DFT results

At the hybrid DFT (HSE06) level, substitutional rhodium on the tin site in rutile SnO₂ (charge +1, spin 1, about D2h symmetry, nucleus: Sn with 6 O at 2.05 to 2.10 Å, 3.2 Å from the atom with the most spin, mean of 2 alike) shows a Voronoi spin population of the atom of -0.003 electrons, a spin-up minus spin-down s occupation in the atom's PAW sphere of -0.002 electrons, a p-projected spin magnetization within the atom's PAW sphere of -0.002 electrons and a d-orbital spin population in the atom's PAW sphere of -0.001 electrons.